Relaxed structures from a DFT study of a Si vacancy near the interface of ZrO2/SiO2 on Si(001)

They can include metastable forms and reference structures, such as a clean host or a free molecule. Learned potentials proposed many of the starting structures, and made any amorphous part.

A periodic cell (H4O130Si121Zr33, charge -1, net moment 1 μB), relaxed in r2SCAN:
288
Lattice="10.8885 0 0 0 10.8885 0 1.0815 -0.3679 38.1182" pbc="T T T"
O 2.845 2.695 0.138
O 8.305 8.077 0.202
Si 4.021 3.822 0.307
Si 9.443 9.238 0.3
Si 1.581 1.701 0.427
Si 1.982 7.01 0.406
Si 4.083 9.346 0.446
Si 7.183 6.942 0.515
Si 7.492 1.763 0.591
Si 9.162 3.538 0.629
Si 2.803 0.013 1.632
Si 0.219 8.107 1.571
Si 5.652 2.739 1.673
Si 3.005 5.419 1.744
Si 8.455 10.868 1.742
Si 8.283 5.346 1.812
Si 5.612 8.152 1.769
Si 0.085 2.719 1.869
Si 4.247 1.336 2.998
Si 9.757 6.749 3.021
Si 1.509 9.49 3.024
Si 1.536 4.11 3.096
Si 7.01 9.528 3.077
Si 9.764 1.25 3.215
Si 6.905 4.06 3.179
Si 4.322 6.756 3.154
Si 5.6 -0.02 4.409
Si 2.902 2.69 4.405
Si 2.887 8.14 4.41
Si 8.377 8.116 4.4
Si 8.323 2.656 4.461
Si 0.18 5.438 4.463
Si 0.229 10.787 4.521
Si 5.621 5.414 4.563
Si 1.581 1.32 5.819
Si 6.955 1.312 5.807
Si 4.225 4.027 5.834
Si 9.698 4.038 5.803
Si 1.538 6.791 5.802
Si 7.031 6.782 5.838
Si 9.709 9.444 5.826
Si 4.258 9.491 5.789
Si 8.328 -0.061 7.143
Si 2.921 -0.043 7.191
Si 5.606 2.667 7.172
Si 11.072 2.676 7.158
Si 2.874 5.418 7.16
Si 8.355 5.385 7.202
Si 5.628 8.138 7.166
Si 11.066 8.097 7.192
Si 9.685 1.306 8.499
Si 6.947 4.024 8.544
Si 1.531 4.058 8.523
Si 4.249 6.762 8.519
Si 1.542 9.463 8.535
Si 6.996 9.486 8.538
Si 4.287 1.308 8.562
Si 9.724 6.736 8.568
Si 11.021 -0.087 9.851
Si 5.661 -0.047 9.92
Si 8.317 2.645 9.877
Si 2.92 2.716 9.863
Si 5.569 5.39 9.896
Si 11.076 5.378 9.932
Si 2.919 8.122 9.914
Si 8.324 8.086 9.895
Si 1.542 1.294 11.102
Si 9.631 4.041 11.222
Si 6.963 6.709 11.242
Si 6.988 1.312 11.322
Si 4.249 4.035 11.328
Si 1.568 6.755 11.288
Si 9.679 9.443 11.266
Si 4.33 9.457 11.279
Si 11.015 2.577 12.421
Si 2.955 0.044 12.469
Si 8.16 5.257 12.615
Si 11.067 8.109 12.617
Si 5.726 2.778 12.672
Si 2.898 5.421 12.724
Si 5.666 8.047 12.685
Si 8.29 10.737 12.676
Si 1.326 3.991 13.797
Si 1.62 9.555 13.791
Si 9.627 1.327 13.889
Si 9.589 6.752 13.855
Si 4.265 1.364 13.956
Si 4.404 6.653 14.153
Si 6.959 9.422 14.176
O 8.472 2.429 14.345
Si 10.445 4.964 15.038
Si 2.543 2.527 15.113
Si 0.475 0.193 15.218
Si 3.296 8.651 15.239
Si 5.043 10.376 15.227
Si 8.251 3.792 15.254
Si 6.26 5.411 15.426
Si 8.241 7.825 15.487
O 1.531 1.363 15.675
O 7.088 6.746 15.906
H 11.127 5.407 16.269
O 2.981 3.373 16.448
H 5.332 -0.136 16.645
O 11.186 10.227 16.622
O 8.043 2.993 16.695
O 2.491 8.611 16.717
O 5.433 5.019 16.799
O 8.961 8.116 16.965
Si 1.302 9.348 17.557
Si 2.59 3.43 18.008
O 1.091 4.053 18.219
O 9.984 5.953 18.156
Si 9.788 7.562 18.249
Si 7.923 2.892 18.277
Si 5.354 4.626 18.339
O 11.25 8.255 18.3
O 2.677 1.935 18.601
O 6.479 3.512 18.707
O 3.811 4.261 18.709
O 2.011 10.267 18.697
O 9.332 3.52 18.849
Si 10.572 4.6 18.837
O 7.754 1.4 18.866
O 5.838 5.779 19.393
Si 2.077 0.768 19.519
O 9.002 7.858 19.68
O 0.567 1.25 19.906
O 6.691 10.142 19.99
Si 7.598 0.59 20.252
O 10.87 4.939 20.384
O 9.146 0.246 20.64
O 2.952 0.601 20.872
Si 6.377 5.296 20.859
Si 10.441 1.057 21.122
O 7.844 4.681 21.132
Si 9.21 8.082 21.276
Zr 5.994 8.867 21.312
O 5.323 4.22 21.505
O 7.044 1.33 21.585
O 6.363 6.739 21.621
O 10.402 9.023 21.649
O 3.284 5.802 21.754
O 10.09 2.463 21.926
Zr 9.736 4.526 21.885
O 4.157 8.284 22.004
O 9.347 6.683 22.146
O 7.861 8.672 22.084
O 2.874 3.192 22.193
Si 3.924 4.403 22.256
O 1.563 7.708 22.257
O 11.162 0.35 22.401
Si 3.036 7.216 22.478
O 5.384 10.356 22.594
Zr 3.159 1.067 22.78
O 11.321 4.865 23.234
Zr 0.713 9.269 23.205
Zr 7.602 6.692 23.404
O 2.609 10.003 23.368
Zr 6.612 0.936 23.514
O 4.903 1.995 23.632
O 1.656 1.865 23.846
O 3.894 4.609 23.92
O 6.496 5.057 23.937
Zr 10.471 1.59 24.032
O 8.445 2.053 24.031
O 8.887 4.926 24.004
O 3.361 7.223 24.144
Zr 1.883 3.881 24.238
O 5.91 7.664 24.175
Zr 4.474 9.251 24.203
O 10.657 -0.235 24.826
Zr 10.451 6.074 24.829
O 11.49 7.882 24.79
O 8.75 7.509 24.879
O 6.29 10.217 24.904
Zr 7.551 3.664 25.137
Zr 5.054 5.974 25.099
O 3.761 0.349 25.18
O 11.006 3.129 25.342
O 6.617 1.732 25.586
O 1.403 5.512 25.579
Zr 4.563 2.243 25.793
O 2.742 3.071 26
O 5.622 4.051 26.065
Zr 2.171 7.352 26.137
O 3.756 8.795 26.129
O 6.728 6.309 26.456
O 3.784 6.055 26.648
O 8.625 9.806 26.612
O 9.795 6.032 26.711
Zr 6.832 -0.178 26.808
Zr 8.317 7.631 26.886
Zr 10.546 10.445 26.903
O 1.503 0.821 26.988
O 8.028 3.781 27.047
O 1.323 9.166 27.008
Zr 3.074 10.503 27.025
O 9.951 1.494 27.138
Zr 0.964 2.771 27.242
O 4.756 0.935 27.454
O 6.49 8.893 27.673
Zr 6.525 4.941 28.029
O 10.006 7.997 28.129
O 1.903 6.894 28.197
O 7.298 1.162 28.29
O 10.42 3.961 28.33
Zr 8.926 2.51 28.548
O 2.27 3.792 28.453
O 4.923 3.71 28.612
Zr 3.387 5.498 28.648
O 8.05 6.22 28.693
Zr 9.987 5.908 28.887
O 5.232 6.434 28.997
O 2.848 9.693 29.01
O 10.642 10.377 29.02
Zr 0.87 8.555 29.132
Zr 5.628 1.893 29.348
O 0.882 1.913 29.519
Zr 5.791 8.379 29.531
O 7.321 3.479 29.561
O 5.436 10.547 29.838
O 3.726 1.533 30.015
O 11.067 7.001 30.278
Zr 2.347 2.99 30.361
O 9.251 1.874 30.459
O 2.873 5.141 30.533
O 7.405 8.243 30.538
Zr 3.614 10.39 30.693
Zr 10.899 0.514 30.764
O 9.566 4.672 30.92
O 4.457 8.518 31.085
O 0.98 9.41 31.051
O 5.858 2.512 31.42
Zr 7.934 3.264 31.581
O 1.961 0.914 31.78
O 1.061 3.705 31.866
Si 7.711 8.433 32.114
O 3.532 3.412 32.23
Si 10.586 4.532 32.155
O 7.073 4.966 32.243
Zr 11.176 7.93 32.338
O 2.425 7.247 32.445
O 9.176 7.888 32.387
O 9.879 0.08 32.466
O 7.446 9.978 32.492
Si 4.845 2.618 32.694
Zr 2.533 5.208 32.655
O 7.824 1.724 32.825
O 11.232 5.859 32.8
O 6.521 7.61 32.941
O 3.185 9.868 32.894
Si 8.407 0.255 33.113
O 4.263 1.138 33.064
Si 2.743 0.513 33.171
O 4.741 5.963 33.159
Zr 4.08 7.997 33.179
O 9.768 3.626 33.268
Si 6.387 5.961 33.281
O 5.443 3.324 34.038
O 11.187 8.747 34.149
O 1.91 0.806 34.486
O 2.423 5.215 34.615
O 8.261 0.068 34.733
O 7.196 5.84 34.689
Si 9.983 3.451 34.928
O 3.406 7.619 35.028
O 11.509 2.9 35.267
O 8.789 2.511 35.441
O 9.246 7.472 35.434
O 3.483 2.544 35.509
O 9.636 4.921 35.492
Si 1.951 1.964 35.634
Si 5.111 2.797 35.566
Si 10.738 8.147 35.576
O 6.198 1.569 35.698
Si 8.479 6.063 35.674
Si 2.426 6.457 35.653
Si 7.812 1.244 35.751
O 11.808 6.987 35.924
O 5.432 3.789 36.819
O 10.788 9.217 36.822
O 1.857 1.252 37.084
O 2.841 5.863 37.105
O 8.152 0.77 37.243
O 7.839 5.987 37.161
H 5.814 9.545 37.349
H 10.719 3.581 37.41
O 4.083 7.842 38.08

A periodic cell (H4O130Si121Zr33), relaxed in r2SCAN:
288
Lattice="10.8885 0 0 0 10.8885 0 1.0815 -0.3679 38.1182" pbc="T T T"
O 2.857 2.728 0.187
O 8.32 8.113 0.25
Si 4.04 3.849 0.322
Si 9.466 9.267 0.313
Si 2.007 7.046 0.415
Si 1.593 1.731 0.454
Si 7.205 6.968 0.544
Si 4.104 9.388 0.486
Si 7.513 1.797 0.607
Si 9.18 3.58 0.663
Si 0.244 8.142 1.595
Si 2.821 0.053 1.678
Si 5.674 2.773 1.701
Si 8.48 0.018 1.763
Si 3.03 5.458 1.763
Si 5.634 8.188 1.804
Si 0.103 2.758 1.904
Si 8.305 5.384 1.866
Si 4.27 1.379 3.042
Si 1.561 4.156 3.125
Si 9.793 6.795 3.066
Si 1.524 9.526 3.064
Si 7.035 9.572 3.108
Si 6.912 4.097 3.222
Si 4.335 6.797 3.188
Si 9.776 1.293 3.25
Si 2.924 2.742 4.445
Si 8.399 8.161 4.436
Si 5.63 0.027 4.455
Si 8.343 2.706 4.507
Si 0.232 5.493 4.517
Si 2.908 8.183 4.457
Si 5.623 5.456 4.609
Si 0.241 10.83 4.56
Si 1.593 1.374 5.849
Si 9.723 4.105 5.837
Si 4.284 9.535 5.833
Si 6.976 1.368 5.865
Si 4.225 4.079 5.903
Si 1.594 6.838 5.889
Si 7.048 6.825 5.87
Si 9.728 9.485 5.874
Si 2.94 0.017 7.217
Si 8.35 -0.015 7.197
Si 5.627 2.74 7.232
Si 11.088 2.745 7.193
Si 8.382 5.45 7.246
Si 5.655 8.171 7.213
Si 2.924 5.473 7.3
Si 11.086 8.142 7.252
Si 9.718 1.368 8.53
Si 4.287 1.379 8.593
Si 1.49 4.12 8.619
Si 6.991 4.097 8.606
Si 9.72 6.804 8.643
Si 1.576 9.52 8.561
Si 7.009 9.52 8.582
Si 4.386 6.791 8.666
Si 5.645 -0.021 9.923
Si 11.078 0.016 9.871
Si 8.301 2.663 9.926
Si 2.945 2.811 9.909
Si 2.933 8.148 9.931
Si 8.376 8.2 9.993
Si 10.96 5.411 10.076
Si 5.833 5.493 10.13
Si 1.567 1.391 11.142
Si 6.965 1.31 11.326
Si 4.319 4.127 11.335
Si 1.531 6.822 11.291
Si 4.336 9.484 11.273
Si 9.723 9.607 11.297
Si 9.494 3.995 11.412
Si 7.335 6.841 11.645
Si 2.945 0.055 12.483
Si 11.019 2.62 12.535
Si 11.045 8.197 12.619
Si 5.634 2.704 12.678
Si 2.934 5.519 12.66
Si 8.3 -0.03 12.75
Si 5.699 8.179 12.761
Si 9.28 6.854 13.463
Si 7.163 4.173 13.643
Si 1.423 4.116 13.765
Si 1.633 9.582 13.819
Si 4.211 1.345 13.982
Si 9.744 1.301 14.027
Si 4.248 6.876 14.126
Si 6.94 9.562 14.251
Si 10.571 5.315 14.751
Si 2.537 2.567 15.098
Si 8.61 3.03 15.108
Si 0.534 0.181 15.234
Si 5.963 5.679 15.218
Si 3.271 8.752 15.282
Si 5.024 10.457 15.331
Si 8.2 7.858 15.404
O 9.672 4.205 15.587
O 1.513 1.421 15.662
H 11.121 6.316 15.708
O 7.034 6.777 15.774
O 3.066 3.334 16.421
O 7.927 2.402 16.451
O 5.393 5.046 16.612
O 11.194 10.254 16.637
H 5.27 -0.007 16.739
O 2.479 8.624 16.742
O 8.982 8.056 16.85
Si 1.287 9.359 17.586
Si 7.857 2.692 18.041
Si 2.589 3.426 17.96
O 1.068 4.025 18.021
O 10.029 5.92 17.988
Si 5.358 4.589 18.156
Si 9.787 7.509 18.169
O 6.426 3.391 18.322
O 11.222 8.251 18.271
O 9.247 3.457 18.436
O 2.66 1.959 18.617
O 3.815 4.297 18.603
Si 10.501 4.498 18.615
O 2.001 10.279 18.707
O 7.692 1.332 18.869
O 5.939 5.645 19.256
Si 2.067 0.782 19.536
O 8.993 7.774 19.595
O 11.438 1.243 19.909
O 6.663 10.078 19.983
O 10.736 4.709 20.194
Si 7.574 0.522 20.254
O 9.136 0.186 20.588
Si 6.395 5.219 20.768
O 2.947 0.589 20.873
O 7.846 4.567 21.04
Si 10.411 1.004 21.111
Si 9.211 8.013 21.199
Zr 5.983 8.809 21.32
O 5.31 4.175 21.419
O 6.374 6.668 21.517
O 7.047 1.256 21.594
O 10.411 8.944 21.572
O 3.278 5.756 21.716
Zr 9.736 4.466 21.823
O 10.049 2.402 21.917
O 4.135 8.236 21.943
O 9.337 6.601 22.05
O 7.875 8.599 22.031
O 2.887 3.147 22.175
Si 3.934 4.363 22.218
O 1.549 7.647 22.233
O 11.108 0.282 22.388
Si 3.028 7.168 22.444
O 5.364 10.315 22.595
Zr 3.173 1.025 22.792
O 11.321 4.814 23.168
Zr 0.695 9.212 23.167
Zr 7.605 6.64 23.346
O 2.591 9.95 23.343
Zr 6.605 0.883 23.528
O 4.912 1.967 23.63
O 1.64 1.821 23.804
O 3.901 4.581 23.879
O 6.492 5.019 23.897
Zr 10.459 1.544 24.023
O 8.433 2.002 24.031
O 8.883 4.876 23.958
O 3.361 7.189 24.111
O 5.907 7.627 24.085
Zr 1.884 3.84 24.194
Zr 4.455 9.209 24.187
Zr 10.446 6.018 24.794
O 8.744 7.454 24.825
O 11.476 7.835 24.759
O 10.66 10.614 24.818
O 6.27 10.169 24.911
O 3.745 0.319 25.149
Zr 7.546 3.626 25.111
Zr 5.053 5.942 25.063
O 11.005 3.102 25.312
O 1.406 5.473 25.53
O 6.612 1.692 25.588
Zr 4.563 2.212 25.795
O 2.737 3.038 25.964
O 5.619 4.024 26.03
Zr 2.159 7.312 26.112
O 3.748 8.756 26.107
O 6.721 6.288 26.421
O 3.781 6.022 26.617
O 8.622 9.771 26.586
O 9.8 6.004 26.678
Zr 6.828 -0.213 26.81
Zr 8.323 7.597 26.847
Zr 10.541 10.416 26.893
O 1.503 0.797 26.982
O 8.023 3.754 27.021
O 1.319 9.135 26.986
Zr 3.066 10.468 27.004
O 9.952 1.47 27.125
Zr 0.964 2.748 27.219
O 4.746 0.894 27.441
O 6.497 8.858 27.671
Zr 6.525 4.918 28.001
O 10.01 7.97 28.101
O 1.888 6.854 28.17
O 7.296 1.138 28.285
O 10.421 3.94 28.313
O 2.278 3.759 28.436
Zr 8.924 2.489 28.535
O 4.931 3.673 28.58
Zr 3.384 5.472 28.627
O 8.054 6.199 28.66
Zr 9.992 5.892 28.867
O 5.233 6.406 28.977
O 2.849 9.663 28.991
O 10.643 10.35 29.013
Zr 0.872 8.534 29.117
Zr 5.63 1.869 29.346
O 0.886 1.894 29.522
O 7.325 3.467 29.55
Zr 5.8 8.351 29.529
O 5.431 10.521 29.827
O 3.731 1.513 30.019
O 11.062 6.991 30.267
O 9.25 1.854 30.447
Zr 2.35 2.973 30.358
O 2.875 5.125 30.518
O 7.41 8.23 30.548
Zr 3.605 10.365 30.68
Zr 10.902 0.497 30.757
O 9.577 4.653 30.921
O 1.001 9.396 31.04
O 4.461 8.498 31.082
O 5.868 2.501 31.421
Zr 7.941 3.255 31.572
O 1.966 0.905 31.788
O 1.076 3.697 31.869
Si 7.724 8.428 32.122
O 3.547 3.409 32.228
Si 10.6 4.523 32.156
O 7.095 4.953 32.27
Zr 11.19 7.923 32.334
O 2.441 7.237 32.446
O 9.192 7.886 32.393
O 9.893 0.073 32.471
O 7.461 9.973 32.508
Si 4.857 2.613 32.698
Zr 2.548 5.201 32.654
O 7.844 1.724 32.831
O 11.246 5.854 32.793
O 3.2 9.864 32.894
O 6.538 7.603 32.954
Si 8.423 0.253 33.122
O 4.272 1.14 33.084
Si 2.756 0.509 33.176
O 4.758 5.957 33.172
Zr 4.097 7.991 33.174
O 9.793 3.626 33.283
Si 6.405 5.954 33.3
O 5.453 3.322 34.046
O 11.204 8.737 34.154
O 1.934 0.807 34.502
O 2.434 5.224 34.622
O 8.28 0.077 34.748
O 7.209 5.844 34.717
Si 10.004 3.459 34.938
O 3.422 7.63 35.031
O 11.525 2.901 35.297
O 3.501 2.547 35.541
O 8.81 2.522 35.46
O 9.655 4.926 35.512
O 9.263 7.479 35.464
Si 1.97 1.964 35.65
Si 5.129 2.802 35.575
Si 10.758 8.151 35.585
O 6.219 1.579 35.72
Si 8.498 6.067 35.694
Si 2.445 6.468 35.656
Si 7.833 1.255 35.762
O 11.829 6.995 35.951
O 5.449 3.796 36.836
O 10.807 9.226 36.835
O 1.878 1.265 37.114
O 2.876 5.896 37.119
O 7.873 5.998 37.196
O 8.172 0.797 37.267
H 5.84 9.601 37.4
H 10.745 3.644 37.454
O 4.105 7.888 38.113

A periodic cell (H4O130Si121Zr33), relaxed in r2SCAN:
288
Lattice="10.8885 0 0 0 10.8885 0 1.0815 -0.3679 38.1182" pbc="T T T"
O 3.042 8.216 -0.003
O 2.876 2.687 0.183
Si 4.052 3.816 0.326
O 8.341 8.067 0.251
Si 9.475 9.233 0.322
Si 2.017 7.013 0.417
Si 1.606 1.698 0.451
Si 7.213 6.933 0.546
Si 4.12 9.35 0.49
Si 7.522 1.762 0.609
Si 9.195 3.54 0.664
Si 0.258 8.108 1.603
Si 2.834 0.014 1.677
Si 5.688 2.739 1.711
Si 3.039 5.421 1.764
Si 5.648 8.15 1.812
Si 8.488 10.869 1.769
Si 0.117 2.718 1.906
Si 8.317 5.342 1.86
Si 4.286 1.335 3.045
Si 1.578 4.112 3.129
Si 9.801 6.75 3.065
Si 1.544 9.487 3.071
Si 7.05 9.529 3.117
Si 6.941 4.053 3.232
Si 4.351 6.754 3.192
Si 9.796 1.25 3.254
Si 2.943 2.696 4.449
Si 8.419 8.121 4.445
Si 5.644 -0.022 4.463
Si 8.364 2.648 4.524
Si 0.234 5.441 4.512
Si 2.927 8.139 4.465
Si 5.657 5.421 4.608
Si 0.264 10.791 4.567
Si 1.615 1.33 5.865
Si 7.003 1.292 5.883
Si 4.274 4.027 5.885
Si 9.748 4.046 5.853
Si 1.59 6.788 5.873
Si 7.069 6.793 5.889
Si 9.748 9.447 5.881
Si 4.302 9.49 5.85
Si 2.964 -0.026 7.238
Si 0.22 2.682 7.222
Si 5.66 2.675 7.23
Si 2.943 5.415 7.234
Si 8.401 5.399 7.249
Si 5.682 8.148 7.247
Si 8.375 10.801 7.241
Si 0.213 8.103 7.251
Si 4.334 1.323 8.615
Si 9.72 1.314 8.579
Si 7.025 4.022 8.601
Si 1.579 4.062 8.585
Si 4.343 6.743 8.607
Si 9.741 6.758 8.638
Si 1.581 9.481 8.575
Si 7.042 9.466 8.677
Si 11.064 -0.075 9.918
Si 2.975 2.727 9.93
Si 2.976 8.135 9.922
Si 5.723 0.02 10.011
Si 8.355 2.651 9.985
Si 5.693 5.363 10.004
Si 11.105 5.398 9.967
Si 8.36 8.037 10.079
Si 1.605 1.296 11.16
Si 9.732 4.018 11.303
Si 1.581 6.807 11.273
Si 4.388 9.465 11.274
Si 4.353 4.013 11.39
Si 9.684 9.516 11.364
Si 6.982 1.417 11.496
Si 7.063 6.563 11.517
Si 3.021 0.025 12.496
Si 11.11 2.583 12.507
Si 2.954 5.463 12.613
Si 11.123 8.175 12.639
Si 5.703 8.088 12.712
Si 8.303 -0.055 12.816
Si 5.716 2.866 12.98
Si 8.478 5.143 12.974
Si 1.577 3.999 13.767
Si 1.63 9.628 13.814
Si 4.309 1.277 14.018
Si 9.717 1.391 14.018
Si 9.838 6.79 14
Si 4.152 6.915 14.056
Si 6.973 9.398 14.246
Si 8.763 3.351 15.002
Si 2.652 2.475 15.138
Si 0.506 0.238 15.243
Si 11.115 5.245 15.162
Si 5.717 5.68 15.298
Si 3.221 8.777 15.316
Si 5.087 10.354 15.344
Si 8.213 7.699 15.45
O 7.114 6.452 15.567
O 1.55 1.401 15.713
O 9.988 4.162 15.751
H 1.045 5.831 16.247
O 7.826 2.84 16.272
O 3.081 3.324 16.462
O 11.126 10.261 16.612
H 5.371 -0.133 16.752
O 5.155 5.3 16.759
O 2.412 8.634 16.763
O 8.736 7.982 16.991
Si 1.195 9.363 17.586
Si 7.771 2.817 17.913
Si 2.55 3.385 17.989
O 9.996 5.904 17.986
O 1.019 3.949 18.067
Si 5.232 4.67 18.246
Si 9.689 7.476 18.216
O 11.104 8.258 18.236
O 6.348 3.513 18.259
O 9.182 3.456 18.433
O 2.66 1.901 18.599
Si 10.453 4.475 18.617
O 7.569 1.404 18.686
O 3.719 4.283 18.701
O 1.883 10.261 18.738
O 5.833 5.707 19.338
Si 2.023 0.771 19.547
O 8.927 7.723 19.651
O 11.43 1.316 19.931
O 6.637 10.133 19.91
Si 7.513 0.619 20.118
O 10.675 4.728 20.192
O 9.087 0.313 20.438
Si 6.354 5.274 20.826
O 2.912 0.577 20.878
Si 10.346 1.072 21.081
O 7.812 4.63 21.051
Si 9.175 8.043 21.23
Zr 5.972 8.875 21.274
O 6.995 1.321 21.49
O 5.292 4.206 21.466
O 10.386 8.985 21.524
O 6.351 6.727 21.562
O 3.263 5.796 21.711
Zr 9.697 4.512 21.835
O 9.999 2.458 21.907
O 4.137 8.277 21.955
O 7.843 8.667 22.034
O 9.315 6.657 22.116
O 2.851 3.183 22.169
Si 3.898 4.399 22.23
O 1.538 7.701 22.198
O 10.979 0.308 22.371
Si 3.012 7.212 22.434
O 5.35 10.358 22.549
Zr 3.142 1.062 22.785
Zr 0.663 9.251 23.14
O 11.286 4.857 23.166
O 2.55 9.991 23.324
Zr 7.564 6.69 23.384
Zr 6.583 0.943 23.455
O 4.887 2.006 23.598
O 1.585 1.844 23.764
O 3.856 4.614 23.888
O 6.455 5.057 23.898
Zr 10.412 1.568 24.016
O 8.391 2.041 23.993
O 8.845 4.913 23.977
O 3.332 7.225 24.099
O 5.878 7.664 24.136
Zr 1.839 3.865 24.189
Zr 4.438 9.248 24.163
O 11.454 7.871 24.729
Zr 10.414 6.06 24.791
O 8.72 7.503 24.845
O 10.638 10.641 24.81
O 6.251 10.228 24.858
O 3.716 0.355 25.118
Zr 7.507 3.661 25.113
Zr 5.017 5.972 25.072
O 10.976 3.126 25.304
O 1.374 5.506 25.522
O 6.581 1.729 25.556
Zr 4.538 2.237 25.773
O 2.704 3.055 25.945
O 5.581 4.051 26.032
Zr 2.13 7.346 26.096
O 3.721 8.794 26.081
O 6.703 6.301 26.424
O 3.746 6.06 26.615
O 8.596 9.802 26.577
O 9.78 6.036 26.68
Zr 6.802 -0.181 26.771
Zr 8.294 7.627 26.861
Zr 10.517 10.439 26.884
O 1.479 0.819 26.97
O 7.994 3.775 27.019
O 1.293 9.157 26.974
Zr 3.043 10.495 26.991
O 9.928 1.493 27.11
Zr 0.939 2.771 27.212
O 4.722 0.918 27.416
O 6.468 8.891 27.648
Zr 6.503 4.941 28.011
O 9.979 8 28.105
O 1.858 6.879 28.159
O 7.268 1.161 28.257
O 10.395 3.958 28.305
O 2.257 3.785 28.421
Zr 8.9 2.505 28.526
O 4.909 3.698 28.59
Zr 3.356 5.502 28.623
O 8.033 6.218 28.668
Zr 9.973 5.911 28.863
O 5.208 6.435 28.966
O 2.831 9.686 28.973
O 10.629 10.375 29.003
Zr 0.85 8.554 29.11
Zr 5.611 1.886 29.339
O 0.87 1.917 29.512
O 7.308 3.481 29.547
Zr 5.779 8.382 29.516
O 5.41 10.543 29.817
O 3.711 1.529 30.004
Zr 2.338 2.995 30.345
O 11.044 7.008 30.259
O 9.231 1.862 30.434
O 2.851 5.146 30.51
O 7.389 8.252 30.534
Zr 10.889 0.515 30.749
Zr 3.581 10.381 30.671
O 9.567 4.658 30.922
O 0.991 9.41 31.03
O 4.443 8.517 31.069
O 5.859 2.501 31.415
Zr 7.931 3.262 31.57
O 1.953 0.916 31.779
O 1.069 3.706 31.866
Si 7.71 8.442 32.108
O 3.546 3.426 32.21
Si 10.591 4.53 32.156
O 7.082 4.959 32.264
Zr 11.178 7.935 32.329
O 2.43 7.248 32.441
O 9.179 7.9 32.375
O 9.884 0.08 32.459
O 7.448 9.985 32.498
Zr 2.54 5.211 32.649
Si 4.847 2.621 32.692
O 7.839 1.733 32.829
O 11.236 5.865 32.787
O 6.529 7.612 32.943
O 3.183 9.873 32.885
Si 8.415 0.259 33.116
O 4.255 1.15 33.072
Si 2.741 0.517 33.169
O 4.749 5.969 33.164
Zr 4.084 8.002 33.171
O 9.792 3.628 33.284
Si 6.397 5.964 33.294
O 5.444 3.321 34.044
O 11.191 8.734 34.154
O 1.922 0.809 34.497
O 2.431 5.222 34.614
O 8.28 0.074 34.739
O 7.202 5.851 34.71
Si 10.003 3.455 34.94
O 3.415 7.628 35.026
O 11.525 2.9 35.3
O 3.5 2.541 35.539
O 8.812 2.513 35.46
O 9.648 4.921 35.511
O 9.256 7.473 35.463
Si 5.128 2.793 35.574
Si 10.752 8.142 35.587
O 6.22 1.57 35.71
Si 1.968 1.959 35.652
Si 8.49 6.062 35.693
Si 2.443 6.463 35.654
Si 7.834 1.247 35.761
O 11.824 6.985 35.942
O 5.454 3.777 36.84
O 10.807 9.207 36.844
O 1.884 1.249 37.111
O 2.873 5.881 37.111
O 7.866 5.983 37.193
O 8.172 0.779 37.263
H 5.859 9.56 37.405
H 10.757 3.599 37.452
